| compound | space group | case | theory | remark | result |
|---|---|---|---|---|---|
| bare RuO2(110) | - | ordered monolayer of the sulfonic acid C8H18O3S (R-SO3H → RSO3* + H*, R = octyl, H* on a surface anion), 5.1 molecules per nm², 2 per cell | r2SCAN+rVV10 on rev-vdW-DF2 geometries | not checked against measurements; r2SCAN+rVV10's magnetism here may be an artefact; not every molecule is bonded to the surface; protons moved, so the layer isn't quite the equation's product; without spin, though the layer may be magnetic | ΔE$_{rxn}$ per molecule (vs uncoated surface + gas, negative if favourable) -2.76 eV |
| baddeleyite (ZrO$_{2}$) | - | titanium substitutional on zirconium complexed with a magnesium substitutional on zirconium (TiZr–MgZr), global-minimum configuration found for each charge state | DD-r2SCAN | not checked against measurements | algebraically smallest eigenvalue of P$_{ij}$, the elastic dipole tensor, in the 0 charge state (positive if the crystal expands) -15.3 eV; intermediate eigenvalue of the elastic dipole tensor in charge state 0 (positive for lattice expansion) -7.5 eV; maximum eigenvalue of the elastic dipole tensor P$_{ij}$ for q = 0 (positive = expansive) -0.5 eV |
| α-quartz SiO2(10-10) with 7.6 vicinal silanols per nm², after adsorbing 3.1 HF per nm² | - | 1.31 nm² cell | r2SCAN+rVV10 | from a provisional projection | average H–O ICOHP of added H bonded to 1 O -9.22 eV; ICOBI-derived mean bond order of H–O bonds formed by added H having 1 O in the first coordination shell 0.76 |
| Mo | Im$\bar{3}$m, no. 229 | cleavage fracture along a (100) sheet of C_i defects, carbon sheet concentration 2.52/nm², equivalent to 1 in every 4 primitive planar cells, neutral supercell, split at an interlayer distance of 1.58 Å | r²SCAN | r2SCAN probably overstates the clean faces' magnetism | unrelaxed separation energy at an opening displacement of 0.25 Å 0.448 J m⁻²; unrelaxed separation energy at an opening displacement of 0.45 Å 1.166 J m⁻²; unrelaxed separation energy at an opening displacement of 0.58 Å 1.684 J m⁻²; unrelaxed separation energy at an opening displacement of 0.65 Å 1.964 J m⁻²; unrelaxed separation energy at an opening displacement of 0.9 Å 2.918 J m⁻²; unrelaxed separation energy at an opening displacement of 1.4 Å 4.458 J m⁻² |
| bare 4H-SiC(11-20) | - | recoil ejection of C from the surface, C bonded to 4 Si atoms of the slab and 1.56 Å lower than the highest atom, initial velocity along the outward normal, 1.07 nm² supercell, T = 0 K | PBEsol on r2SCAN geometries | not checked against measurements | rigid dissociation energy for loss of neutral C (no atoms relaxed) 12.00 eV |
| Al$_{3}$Zr | I4/mmm, no. 139 | unsupported nanowire of diameter 0.62 nm with its axis along [100], made, D023, Al$_{5}$Zr$_{2}$ per 7-atom repeat, 300 K, conduction along the wire | r²SCAN | not checked against measurements; magnetic here, unlike the bulk, perhaps spuriously | ballistic conductance G$_{b}$ with E$_{F}$ shifted by -0.2 eV 2.74 G₀; ballistic conductance G$_{b}$ with E$_{F}$ shifted by -0.1 eV 3.46 G₀; ballistic conductance G$_{b}$ with E$_{F}$ shifted by +0.1 eV 3.89 G₀; ballistic conductance G$_{b}$ with E$_{F}$ shifted by +0.2 eV 3.49 G₀ |
| O-site N near the a-HfO$_{2}$/a-In$_{2}$O$_{3}$ interface | - | depth in a-In$_{2}$O$_{3}$ = 5.5 Å, relative to interface 1 | r²SCAN | one site in one model; shallow levels aren't counted; includes a wider rearrangement of the stack; a more oxidized form may be more stable | stable charge state q for any E$_{F}$ in the a-In$_{2}$O$_{3}$ gap 5 e |
| In-Ga-O in the amorphous phase (In:Ga at. ratio 1:2) | - | O atom (bonded to 3 Ga; 2.60 Å from the defect) at an O vacancy holding two H (charge +2; as one H on metal and a hydroxyl; the missing O was bonded to 2 In and 1 Ga; nearest metals Ga at 1.9 Å, In at 2.3 Å, In at 2.4 Å, In at 3.4 Å and Ga at 3.5 Å) | HSE06 on r2SCAN geometries | such values missed their lab check; a learned potential made the glass; includes a lasting rearrangement of the glass | C_Q (e²qQ/h) of ¹⁷O 4.93 MHz |
| SiClI adsorbed on Co/Si-terminated CoSi2(110) | - | - | rev-vdW-DF2 | - | total net Bader charge summed over the adsorbate atoms 0.05 e; adsorption-induced work function change at a coverage of one adsorbate per 1.21 nm² -0.10 eV; largest harmonic frequency of the adsorbed species 539 cm^-1 |
| reaction Co(acac)3* → Co(acac)2* + acac* on Co/Si-terminated CoSi(100) precovered with 5.1 Cl per nm² | - | 1.56 nm² cell, acac: acetylacetonate | harmonic transition-state theory on r2SCAN+rVV10//rev-vdW-DF2 | the same calculation in rev-vdW-DF2 missed its lab check on clean surfaces' barriers; the energy of spin polarization is rev-vdW-DF2's; only an estimate, as no saddle converged; the slab's lower magnetic state isn't used; may be too fast, as any rise to the separated fragments isn't counted | log10 of the rate constant of the forward reaction in s⁻¹ at 200 °C -5.5; log10 of the rate constant of the forward reaction in s⁻¹ at 300 °C -2.8; log10 of the rate constant of the forward reaction in s⁻¹ at 400 °C -0.9; log10 of the reactive sticking probability at 300 °C, assuming no blocking by the layer -15.8 |
| O-vacancy–H complex near the interface of Al-doped HfO$_{2}$/SiO$_{2}$ on Si(001) | - | 0.5 Å into the amorphous SiO2 from interface 2, the first interface of SiO2 with HfO2 | HSE | one site in one model; includes a wider rearrangement of the stack; not checked against measurements | binding energy of H relative to a free H atom (positive if bound), charge state +1 before and after binding 4.18 eV; H detachment energy to a free atom (electron chemical potential at the Si valence band top, positive if bound) 2.73 eV; binding energy relative to an isolated H atom with the Fermi level at Si midgap (positive = bound) 2.17 eV |
| alpha-Al2O3 | R-3c | Hg on Al's site, charge +2, spin 1/2, about C1 symmetry, nucleus: Hg with 6 O at 2.00 to 2.18 Å, part of the defect, 2.18 Å from the atom with the most spin | PBEsol on HSE06 geometries | the isotropic part lacks core polarization | isotropic ¹⁹⁹Hg hyperfine coupling a -488 MHz; anisotropic ¹⁹⁹Hg hyperfine constant b (A∥ = a + 2b) 105 MHz |
| a-InGaZnO$_{4}$ (6.9 OH/nm²) | - | band of the bend of OH bonded to two Zn (the lower in wavenumber of 2 such; one mode per cell) at the reacting site before the step O-SiH3* + H2O → O-SiH2(OH)* + H2 (earlier: SiH3(NiPr2) binds at O-H and loses NiPr2 as HNiPr2), 1.2 nm² supercell | GGA-PBEsol | not checked against measurements; one small patch, and a learned potential made the glass | IR intensity per cell with the field normal to the surface 2.3 km/mol |
| a-In–Ga–Zn–O with cation ratio In:Ga:Zn = 10:1:1 | - | O atom (neighbours Zn at 1.96 Å (which has 5 O), In at 2.11 Å (6 O), In at 2.13 Å (3 O); 3.06 Å from the defect) at an O vacancy with one H 3.6 Å away (charge -1; as H on metal; the missing O was bonded to 3 In and 1 Zn; the metals nearest to the vacant site are In at 1.7 Å, In at 2.0 Å, In at 2.3 Å, In at 3.5 Å and In at 3.9 Å) | r2SCAN ΔSCF | not checked against measurements; a learned potential made the glass; it may ionize in a larger cell; metals trap two of the electrons, and in HSE06 such forms are almost never as stable as charge +1; without the cell's charged background, about 0.2 eV higher per unit of positive charge | ΔBE(O 1s) relative to the O mean in the defect-free film -0.32 eV |
| InGaZnO$_{4}$ (R3m) with [Sb_Ga] = 7.7×10²⁰ cm⁻³ (6.25% of all Ga sites) | - | Ga and Zn in separate layers, periodic neutral dopants, undoped r2SCAN lattice, site symmetry 3m, no SOC | TASK on r2SCAN geometries | not checked against measurements; another form is close in energy, and other methods may prefer it | doped-to-undoped conduction band velocity ratio at the filling level for one electron per dopant, corrected for supercell band folding 0.92; fraction of spectral weight remaining in the unfolded conduction band at the one-electron-per-dopant filling level 82 %; Sb-projected weight of the conduction band at the E$_{F}$ expected for one electron per dopant 2.8 %; host CB weight on the substitution site before doping (at E$_{F}$ for one electron per dopant) 1.1 % |
| clean aluminum (111) surface | - | ordered monolayer of the alkyne C10H18 (R-C≡CH → RCC* + ½ H2, R = octyl), molecules packed at 4.84 per nm², 1 to a cell | r2SCAN+rVV10 on rev-vdW-DF2 geometries | this kind of calculation missed its lab check; such changes were mostly too negative; a thicker slab binds a little more weakly | ΔWF upon coating -1.58 eV |
| shorted MIM capacitor with a wurtzite Al$_{0.67}$Sc$_{0.33}$N(0001) dielectric and Mo(110) electrodes | - | 8 cation planes thick, ordered alloy with zigzag chains of the rarer cation, bcc Mo strained to fit the film, single domain, with 1/3 O added for each outermost cation at its top interface, polarized away from the top interface | PBEsol on r2SCAN+rVV10 geometries | not checked against measurements; an interface reacted | n-type Schottky barrier shift at the top interface with respect to the stoichiometric case 0.31 eV |
| reaction Ir(EtCp)(cod)* → Ir(EtCp)* + cod* on Ir(211) precovered with 7.7 NH per nm² | - | 1.82 nm² cell, cod: 1,5-cyclooctadiene | harmonic transition-state theory on rev-vdW-DF2 | this method missed its lab check on clean surfaces' barriers; an adsorbed state may be short-lived; the path may rise further; only an estimate, as no saddle converged; may be too fast, as any rise to the separated fragments isn't counted | log10 of the rate constant of the forward reaction in s⁻¹ at 200 °C -11.9; log10 of the rate constant of the forward reaction in s⁻¹ at 300 °C -7.5; log10 of the rate constant of the forward reaction in s⁻¹ at 400 °C -4.4 |
| gaseous PH2(SiH3) | - | name: (silyl)phosphine | binary-encounter-Bethe (BEB) theory on G0W0 levels//ωB97X-D3(BJ) | not checked against measurements | Maxwellian EII rate coefficient at kT_e = 2 eV 2.8e-16 m³/s; Maxwellian EII rate coefficient at kT_e = 3 eV 2.3e-15 m³/s; Maxwellian EII rate coefficient at kT_e = 5 eV 1.5e-14 m³/s; Maxwellian EII rate coefficient at kT_e = 10 eV 7.5e-14 m³/s |
| a-In–Ga–Zn–O with cation ratio In:Ga:Zn = 1:2:1 | - | Ga atom (neighbours O at 1.82, 1.89 and 1.94 Å; H at 1.60 Å; nearest metal Zn at 3.19 Å; 1.6 Å from the defect) at an O vacancy holding one H (charge -1; as H on metal; the missing O was bonded to 1 In, 1 Ga and 1 Zn; nearest metals Ga at 1.8 Å, Zn at 2.1 Å, In at 2.6 Å, Zn at 3.0 Å and Ga at 3.2 Å) | LAK ΔSCF on r2SCAN geometries | not checked against measurements; a learned potential made the glass; it may ionize in a larger cell; metals trap two of the electrons, and in HSE06 such forms are almost never as stable as charge +1; without the cell's charged background, about 0.2 eV higher per unit of positive charge | ΔBE(Ga 2p) relative to the Ga mean in the defect-free film 0.27 eV |
| AlN | - | titanium substitutional on aluminum (TiAl), orientation-averaged, defect charge -1, spin moment 2 μ$_{B}$, concentration 1·10²⁰ cm⁻³, neglecting scattering by free electrons and holes | HSE06 (partly with r2SCAN force constants) + T-matrix and Boltzmann transport | the same calculation in r2SCAN missed its lab check on dopants that give free carriers; leaves out scattering by the defect's spin or reorientation | κ$_{lat}$ at room temperature with the defects modeled as pure mass disorder 256 W/mK |
| polar Pca2₁ phase of ZrO$_{2}$ with 6.25 cat.% Er and compensating vacancies on 1.56% of O sites | - | (111) thin film, in-plane biaxial strain +2%, one Zr$_{30}$Er$_{2}$O$_{63}$ quasirandom supercell, homogeneous ferroelectric switching along the Pbcm path in which O²⁻ penetrates the cation planes | LDA | not checked against measurements | switching barrier E$_{b}$ 152.5 meV per formula unit; relative energy of the reversed state (initial state = 0, dopants not redistributed) -3.0 meV per formula unit; switched charge density along c divided by two (P$_{s}$) 70.2 μC/cm² |
| hydroxylated monoclinic HfO$_{2}$($\bar{1}$11) with 2.3 terminal and 2.3 bridging OH/nm² | - | reaction O-GaEt2* + H2O → O-GaEt(OH)* + C2H6 (co-reactant's ligand exchange; following O-H* + GaEt3 → O-GaEt2* + C2H6; the grafted Ga is bonded to one O and one OH of the surface), surface cell area 1.31 nm² | r2SCAN+rVV10 | this method missed its lab check on barriers; a higher saddle may lie on the way; the barrier may be largely the molecule's release from another site; the saddle covers only a later part of the step; the saddle covers only part of the step | E$_{b}$,rev referenced to the adsorbed products 1.93 eV |
| vapor-phase conversion of Co(CH$_{2}$CHCH$_{2}$)(CO)$_{2}$ into CoH(CH$_{2}$CHCH$_{2}$)(OH)(CO)$_{2}$ via H$_{2}$O oxidative addition | - | - | CCSD(T)//ωB97X-D3(BJ) | the same calculation in ωB97M-V missed its lab check on transition metals' reaction enthalpies; a large T1 diagnostic; a species has a lower, rearranged form; the path may end in a higher isomer of the product | reaction enthalpy ΔH$_{r}$ (298 K) 63.6 kJ mol⁻¹ |